Simulation summary

| Crystal | Symmetry | System | lab value | Functional | Remark | Result |
|---|---|---|---|---|---|---|
| O vacancy in an O-enriched stack of amorphous HfO2 between W(110) electrodes, 6.2 extra O per nm² | - | interface 2, a-HfO2 side, 3.6 Å from the electrode's surface plane, site bonded to 4 Hf, 8.8×10¹³ /cm² | - | LAK | one site in one model | number of Bader electrons that the electrode gains from the defect -0.02 |
| YCo2Si2 | I4/mmm | - | - | r2SCAN + Boltzmann transport | this method missed its lab check | phonon-limited resistivity at 673 K (along a) 42.5 μΩ cm; phonon-limited resistivity at 673 K (along c) 20.3 μΩ cm; phonon-limited resistivity at 673 K (averaged over directions) 31.2 μΩ cm |
| c-In2O3 | - | point defect N_O, charge 0, spin 1/2, about C1 symmetry, nucleus: In with 5 O at 2.10 to 2.21 Å and 1 N at 2.48 Å, 2.48 Å from the atom with the most spin | - | r2SCAN on HSE06 geometries | the isotropic part lacks core polarization | isotropic ¹¹⁵In hyperfine coupling a -228 MHz; axial ¹¹⁵In hyperfine coupling b (A∥ = a + 2b) 14.6 MHz |
| tetragonal MoSi2 | - | - | a = 3.2, c = 7.88 Å (tetragonal) | RPBE | - | lattice constant a 3.231 Å; lattice constant c 7.905 Å |
| adsorbate-free Ru (0001) facet | - | C atom (in C11H13Hf; bonded to H, 2 C and Hf; one of 8 alike) of reacted HfCp2Me2 (split into C11H13Hf (on Ru) and CH3 (on Ru)), surface coverage 0.99 nm⁻² | - | r2SCAN ΔSCF on r2SCAN+rVV10 geometries | not checked against measurements; other products may be lower; a charge-transfer final state, so the main line may lie higher | core-level C 1s binding-energy shift (relative to C bonded to H, 2 C and Hf in gaseous HfCp2Me2, after adding the adsorbate-free surface's work function) -0.20 eV; final-state (screening) part of the C 1s shift (relative to C bonded to H, 2 C and Hf in gaseous HfCp2Me2, after adding the adsorbate-free surface's work function) -2.11 eV |
| aqueous cleavage of the Si-Ge bond of SiH-Ge at a corner of a ten-atom cage cut from silicon and capped with H, as on a (111) face, with Si elsewhere (a cluster model of SiGe) by OH⁻ | - | 3 extra explicit H2O, [etchant] = 1 M, associative alternative to the lowest pathway found | - | LC-ωPBE-D3(BJ)/SMD//B3LYP-D4 | this method missed its lab check; rough, as a constrained structure stands in for a saddle; ωB97M-V's barriers for Ge and SiGe are far above those from measured etch rates | Gibbs energy barrier at 25 °C (largest rise from the reactants or any minimum reached first) 69.2 kJ/mol |
| gaseous CH2(SiCl3)2⁺ | - | doublet, cation of: bis(trichlorosilyl)methane | - | ωB97X-D3(BJ) | - | shortest Si-Cl bond length 1.993 Å; longest Si-Cl bond length 2.163 Å; shortest C-Si bond length 1.838 Å; longest C-Si bond length 1.843 Å; C-H bond length 1.096 Å |
| YAl3N4 | Cm | point defect Cr_Y, ordered alloy | - | G0W0@r2SCAN + r2SCAN relaxation energies | less sure for a partly filled d or f shell; a charge may not be stable; an unsure finite-size correction; the carriers may be the host's own; the host's gap may be too narrow; not converged with the cell's size; not checked against measurements | transition level above valence band (+3/+2) 0.19 eV |
| TaN(10-11) surface reaction TaF3* → TaF2* + F* (ε phase, N-terminated slab) | - | - | - | harmonic transition-state theory on r2SCAN+rVV10//rev-vdW-DF2 | the same calculation in rev-vdW-DF2 missed its lab check on barriers | log10 of the forward rate constant in s⁻¹ (200 °C) 8.3; log10 of the forward rate constant in s⁻¹ (300 °C) 9.1; log10 of the forward rate constant in s⁻¹ (400 °C) 9.6; log10 of the backward rate constant in s⁻¹ (300 °C, per site at unit coverages) 4.8; log10 of the reaction probability per collision from the gas (300 °C) 0.0 |
| gaseous TeOCl2 | - | name: dichlorooxotellurium | - | ωB97M-V//ωB97X-D3(BJ) | - | O 2p share of the orbital emptied by vertical ionization 71 %; Cl 3p share of the orbital emptied by vertical ionization 16 %; Te 5s share of the orbital emptied by vertical ionization 6 %; Te 5p share of the orbital emptied by vertical ionization 5 %; root-mean-square radius of the orbital emptied by vertical ionization 1.7 Å |
| gaseous [(LiF)2]⁺ | - | doublet, cation of: lithium fluoride dimer | - | ωB97X-D3(BJ) | - | zero-point energy 0.144 eV |
| monoclinic HfO2 | P21/c | point defect Ti_Hf, charge -1, spin 1/2, about C1 symmetry, nucleus: Ti with 7 O at 2.03 to 2.32 Å, part of the defect and with the most spin | - | HSE06 | transition-metal guests' couplings missed their lab check; the orbital term is left out, and may be large | axial ⁴⁷Ti hyperfine coupling b (A∥ = a + 2b) 16.7 MHz |
| the reaction CH2NH* → CH2* + NH* on Ni/Si-terminated NiSi(010) (axes b < a < c) | - | - | - | harmonic transition-state theory on rev-vdW-DF2 | this method missed its lab check on barriers | log10 of the forward rate constant in s⁻¹ (200 °C) -3.7; log10 of the forward rate constant in s⁻¹ (300 °C) -0.6; log10 of the forward rate constant in s⁻¹ (400 °C) 1.5; log10 of the backward rate constant in s⁻¹ (300 °C, per site at unit coverages) -6.2; log10 of the reaction probability per collision from the gas (300 °C) 0.0 |
| unsupported (110) nanosheet comprising 8 cationic layers of m-ZrO2 (P21/c) | - | HF uptake: 3 per 39 Å² per face | - | one-shot HSE06 on r2SCAN+rVV10 orbitals and geometries | not checked against measurements; sensitive to the arrangement of H; the k-mesh can miss a band edge | ionisation energy (mean of both faces) 8.78 eV; electron affinity (mean of both faces) 3.27 eV; calculated band gap (counting any surface states) 5.51 eV |
| gaseous SiH3(NSi2H6) | - | name: trisilylamine (TSA) | - | r2SCAN-D4//ωB97X-D3(BJ) | not checked against measurements | vertical ionization energy 9.30 eV; adiabatic ionization energy 8.88 eV |
| tBuOH adsorbed on bare TiN(100) | - | adsorbed as the whole molecule, 0.86 per square nanometre | - | r2SCAN+rVV10 | - | deformation energy of the surface 0.06 eV; deformation energy of the adsorbate 0.04 eV; interaction energy of the deformed adsorbate and surface -1.07 eV; nonlocal dispersion term of the adsorption energy -0.39 eV |
| IrAl | Pm-3m | V_Ir–Cl complex, Cl neighbouring 8 Al and 1 Ir, vacancy creation included, Cl from HCl precursor giving off H2, Ir removed to its elemental phase | - | RPBE on rescaled r2SCAN geometries | not checked against measurements; the real crystal is probably full of vacancies, unlike this ideal one | solution energy (without zero-point energy) 5.24 eV; solution energy (with zero-point energy from r2SCAN) 5.23 eV |
| Cl solute at the Σ5(001) twist GB in bcc Mo | - | interstitial, 1.01 solute atoms/nm² | - | PBEsol + Landauer transport | the same calculation in r2SCAN missed its lab check on pure metals' clean boundaries; may not be converged | specific resistance added to the clean boundary's 0.060 fΩ m²; specific resistance 1.13 fΩ m²; mean electron reflection probability 59.0 %; Landauer conductance per area 0.5211 ×10¹⁵ S/m² |
| Os | P63/mmc | free-standing 1.08 nm thick (0001) film, 5 atomic layers, 300 K, current along [11-20] | - | r²SCAN | not checked against measurements | ballistic conductance per width (Fermi level shifted by -0.2 eV) 19.5 G₀/nm; ballistic conductance per width (Fermi level shifted by -0.1 eV) 20.5 G₀/nm; ballistic conductance per width (Fermi level shifted by +0.1 eV) 22.1 G₀/nm; ballistic conductance per width (Fermi level shifted by +0.2 eV) 22.2 G₀/nm |
| CH3CH adsorbed on Si-terminated ZrSi2(021) (axes c < a < b) | - | - | - | rev-vdW-DF2 | this method missed its lab check | formation energy (against CH4(g) and H2(g)) 1.18 eV |
| Rh(111) with Zn in a quarter of its top layer | - | - | - | PBEsol | the added element's arrangement is assumed | d-band centre of top-layer Rh relative to the Fermi level -1.71 eV; d-band centre of top-layer Zn relative to the Fermi level -6.33 eV |
| mono-H-terminated Si(100)-(2×1) (one H bonded to each dimer atom) | - | etch step (*Si)SiF3 + F(g) → *Si• + SiF4(g) (F• breaking the last Si-Si back bond; once the site has reacted with 2 HF), A = 1.18 nm² per surface cell | - | RPBE//r2SCAN+rVV10 | not checked against measurements; its electronic state is in doubt | reaction energy (from the separated reactants to the adsorbed products, before desorption) -4.44 eV; desorption energy of the gaseous product -0.23 eV |
| amorphous InGaZnO4 quenched at 270 K/ps | - | Ga atom (bonded to 4 O; 3.44 Å from the defect) at interstitial H (charge -1; as H on metal; nearest metals Ga at 1.6 Å, Zn at 3.0 Å, In at 3.0 Å, Zn at 3.1 Å and Ga at 3.2 Å) | - | r²SCAN | not checked against measurements; a learned potential made the glass; usually not the lowest form at this charge; includes a lasting rearrangement of the glass; without the cell's charged background, about 0.2 eV higher per unit of positive charge; with the core hole its sign may differ | initial-state Ga 1s binding-energy shift (relative to its element's mean in the defect-free film) -0.02 eV; initial-state Ga 1s binding-energy shift (relative to the same atom without the defect) -0.06 eV |
| Si–C bond hydrolysis of the low-k SiCOH model cluster SiF3-CH3 in liquid water | - | 1 further explicit water, in pure water, associative path | - | DLPNO-CCSD(T)/CBS//B3LYP-D4 plus ωB97M-V/SMD solvation | this method missed its lab check | Gibbs energy of the reactant complex relative to the separated reactants (25 °C) 21.7 kJ/mol; Gibbs energy of the first transition state relative to the separated reactants (2 Si-O bonds form, 25 °C) 75.1 kJ/mol; Gibbs energy of the intermediate relative to the separated reactants (adduct, 25 °C) 73.0 kJ/mol; Gibbs energy of the second transition state relative to the separated reactants (Si-C breaks and H transfer, 25 °C) 197.7 kJ/mol; Gibbs energy of the product complex relative to the separated reactants (25 °C) -64.2 kJ/mol |
| the gas-phase dissociative ionization e⁻ + HfClBr2 → HfBr2⁺ + Cl + 2 e⁻ | - | - | - | CCSD(T)//ωB97X-D3(BJ) | not checked against measurements | thermochemical threshold energy at 0 K 12.61 eV |
| an N dangling bond (backed by three Ga) with O in place of the N near the interface of Al2SiO5 on GaN(0001) | - | 1.2 Å into the GaN from interface 2, the N face, (000-1), of GaN against Al2SiO5 | - | HSE06 | one site in one model | net spin moment (charge state 0) 0.00 μB; length of the O atom's shortest bond, to Ga (charge state 0) 1.89 Å; intrinsic atomic orbital (IAO) charge of the O atom (charge state 0) -0.73 e |
| zinc-blende GeSi | F-43m | Ru on Si's site | - | r2SCAN with HSE06 band edges | less sure for a partly filled d or f shell; a charge may not be stable | transition level above valence band (0/-1) 1.04 eV; transition level below conduction band (0/-1) 0.05 eV |
| electron-impact ion-pair formation from gas-phase RuH(PF3)4 giving Ru(PF3)4⁺ and H⁻ | - | - | - | PBE0-D3(BJ)//ωB97X-D3(BJ) | not checked against measurements | thermochemical threshold energy at 0 K 9.58 eV |
| amorphous In-Ga-O with In:Ga = 3:1 | - | Ga atom (bonded to 4 O; 3.17 Å from the defect) at interstitial H (charge +1; as a hydroxyl; nearest metals Ga at 2.5 Å, In at 2.7 Å, Ga at 2.9 Å, Ga at 3.2 Å and In at 3.2 Å) | - | LAK on r2SCAN geometries | such values missed their lab check; a learned potential made the glass | quadrupole coupling C_Q of ⁷¹Ga -18.4 MHz |
| amorphous In-Ga-Zn oxide (In:Ga:Zn = 2:1:1) | - | In atom (neighbours O at 2.13, 2.13, 2.17, 2.17 and 2.21 Å; nearest metal Ga at 3.00 Å; 2.38 Å from the defect) at an O vacancy (charge +1; the missing O was bonded to 2 In and 2 Zn; nearest metals Zn at 1.9 Å, Zn at 2.0 Å, In at 2.4 Å, In at 2.5 Å and Ga at 3.3 Å) | - | r²SCAN | a learned potential made the glass; it may ionize in a larger cell; this form is never the stable one in HSE06 | net s spin on the atom (in its PAW sphere) 0.015 electrons; net p spin on the atom (in its PAW sphere) 0.010 electrons; net d spin on the atom (in its PAW sphere) 0.004 electrons |
| splitting of chemisorbed SiCl2CH3 into adsorbed SiClCH3 and a chlorine adatom on Si-terminated NbSi2(10-12) | - | - | - | harmonic transition-state theory on optB88-vdW//rev-vdW-DF2 | the same calculation in rev-vdW-DF2 missed its lab check on barriers | log10 of the forward rate constant in s⁻¹ (200 °C) 9.8; log10 of the forward rate constant in s⁻¹ (300 °C) 10.3; log10 of the forward rate constant in s⁻¹ (400 °C) 10.6; log10 of the backward rate constant in s⁻¹ (300 °C, per site at unit coverages) 7.7 |
| gas-phase dissociative electron attachment e⁻ + Sr(C5Me5) → Sr + C5Me5⁻ | - | - | - | r2SCAN-D4//ωB97X-D3(BJ) | not checked against measurements | thermochemical threshold energy at 0 K 1.60 eV |